Computed values

| compound | functional | remark | Eth (thermochemical, 0 K) [eV] |
|---|---|---|---|
| gas-phase dissociative ionization e⁻ + Cu(NMe2) → Cu + NMe2⁺ + 2 e⁻ | ωB97M-V//ωB97X-D3(BJ) | not checked against measurements; unsure, as CCSD(T) disagrees; a ground state's spin is unsure; the ion is taken intact, though it has a lower isomer | 10.69 |
| ion-pair production in the gas phase (e + GeF3I → I⁺ + GeF3⁻ + e) | PBE0-D3(BJ)//ωB97X-D3(BJ) | not checked against measurements | 9.43 |
| reaction OsI3(g) + e⁻ → OsI2(g) + I⁻(g) | PBE0-D3(BJ)//ωB97X-D3(BJ) | not checked against measurements | -0.70 |
| gas-phase dissociative attachment (e + MoF(NH2) → NH2 + MoF⁻) | r2SCAN-D4//ωB97X-D3(BJ) | not checked against measurements; a ground state's spin is unsure | 2.76 |